Simulation summary

[MACE-MPA-0 (machine-learned potential)] Ge2Mg3 in P43212 (remark: doubtful: it relaxed to a cell whose proportions differ from the given one's by over 8%; without LO-TO splitting): highest phonon wavenumber at q = 0 (without LO–TO splitting) = 260 1/cm
[SevenNet-0 (machine-learned potential)] Al8Mo2Nb in C2/m (remark: without LO-TO splitting): highest phonon wavenumber at q = 0 (without LO–TO splitting) = 289 1/cm
[rVV10] HfZrS2Te2 in C2/m (remark: without LO-TO splitting): highest phonon wavenumber at q = 0 (without LO–TO splitting) = 288 1/cm
[DFT (PBEsol)] Au2La2Ni in C2/m (remark: without LO-TO splitting): highest phonon wavenumber at q = 0 (without LO–TO splitting) = 179 1/cm
[EAM (force field)] Co2FeNi2Pt5 in P4/mmm (remark: without LO-TO splitting): highest phonon wavenumber at q = 0 (without LO–TO splitting) = 244 1/cm
[PET-OMat-S (machine-learned potential)] CoIr6Ru5 in Immm (remark: without LO-TO splitting): highest phonon wavenumber at q = 0 (without LO–TO splitting) = 227 1/cm
[DFT (PBEsol)] Hg4ZnSe2Te3 in R3m (remark: without LO-TO splitting): highest phonon wavenumber at q = 0 (without LO–TO splitting) = 175 1/cm
[PET-OMAD-S (machine-learned potential)] CaGe3V in P63/mmc (remark: without LO-TO splitting): highest phonon wavenumber at q = 0 (without LO–TO splitting) = 302 1/cm
[PET-MAD-S 1.6 (machine-learned potential)] TaTi2Zn6 in P6/mmm (remark: without LO-TO splitting): highest phonon wavenumber at q = 0 (without LO–TO splitting) = 257 1/cm
[DFT (PBEsol)] CsLiSeO4 in F-43m (remark: without LO-TO splitting): highest phonon wavenumber at q = 0 (without LO–TO splitting) = 886 1/cm
[DFT (PBEsol)] CdMgSe4Zn2 in Cm (remark: without LO-TO splitting): highest phonon wavenumber at q = 0 (without LO–TO splitting) = 289 1/cm
[rVV10] SiTaTe in P4/nmm (remark: without LO-TO splitting): highest phonon wavenumber at q = 0 (without LO–TO splitting) = 386 1/cm
[MACE-MPA-0 (machine-learned potential)] Al3RuTi2 in P63/mmc (remark: without LO-TO splitting): highest phonon wavenumber at q = 0 (without LO–TO splitting) = 446 1/cm
[DFT (PBEsol)] GaHfV in P4/nmm (remark: without LO-TO splitting): highest phonon wavenumber at q = 0 (without LO–TO splitting) = 281 1/cm
[DFT (PBEsol)] In5Pt in I4/mcm (remark: without LO-TO splitting): highest phonon wavenumber at q = 0 (without LO–TO splitting) = 179 1/cm
[DFT (PBEsol)] AlMnPtTi in F-43m (remark: without LO-TO splitting): highest phonon wavenumber at q = 0 (without LO–TO splitting) = 326 1/cm
[PET-OMAD-S (machine-learned potential)] AgSnBi in I4mm (remark: without LO-TO splitting): highest phonon wavenumber at q = 0 (without LO–TO splitting) = 112 1/cm
[PET-OMat-S (machine-learned potential)] Nb3Ta8 in C2/m (remark: without LO-TO splitting): highest phonon wavenumber at q = 0 (without LO–TO splitting) = 172 1/cm
[DFT (PBEsol)] Hf3RhS6 in R-3 (remark: without LO-TO splitting): highest phonon wavenumber at q = 0 (without LO–TO splitting) = 370 1/cm
[DFT (PBEsol)] Au5Co in P4/mmm (remark: without LO-TO splitting): highest phonon wavenumber at q = 0 (without LO–TO splitting) = 214 1/cm
[DFT (PBEsol)] Mo2Nb3Ru in Cmmm (remark: without LO-TO splitting): highest phonon wavenumber at q = 0 (without LO–TO splitting) = 269 1/cm
[PET-MAD-S 1.6 (machine-learned potential)] Sc2Ti2Ge2N in I4/mmm (remark: without LO-TO splitting): highest phonon wavenumber at q = 0 (without LO–TO splitting) = 677 1/cm
[DFT (PBEsol)] AgCaF3 in R3c (remark: without LO-TO splitting): highest phonon wavenumber at q = 0 (without LO–TO splitting) = 408 1/cm
[rVV10] HgPoSe2 in C2/m (remark: without LO-TO splitting): highest phonon wavenumber at q = 0 (without LO–TO splitting) = 193 1/cm
[DFT (PBEsol)] Ba3Mg2Zn in P4/mmm (remark: without LO-TO splitting): highest phonon wavenumber at q = 0 (without LO–TO splitting) = 157 1/cm
[rVV10] Br2PtSe2 in C2/m (remark: without LO-TO splitting): highest phonon wavenumber at q = 0 (without LO–TO splitting) = 233 1/cm
[DFT (PBEsol)] IrNiSn4 in P4/mmm (remark: without LO-TO splitting): highest phonon wavenumber at q = 0 (without LO–TO splitting) = 186 1/cm
[EAM (force field)] Pd5Ag2 in C2/c (remark: without LO-TO splitting): highest phonon wavenumber at q = 0 (without LO–TO splitting) = 201 1/cm
[MACE-MPA-0 (machine-learned potential)] Ca3InO in P63/mmc (remark: without LO-TO splitting): highest phonon wavenumber at q = 0 (without LO–TO splitting) = 423 1/cm
[DFT (PBEsol)] InPd3 in Pmmn (remark: without LO-TO splitting): highest phonon wavenumber at q = 0 (without LO–TO splitting) = 211 1/cm
[PET-OMat-S (machine-learned potential)] Mg2YAu2 in I4/mmm (remark: without LO-TO splitting): highest phonon wavenumber at q = 0 (without LO–TO splitting) = 317 1/cm
[PET-MAD-S 1.6 (machine-learned potential)] Cd3S3TeZn in R3m (remark: without LO-TO splitting): highest phonon wavenumber at q = 0 (without LO–TO splitting) = 275 1/cm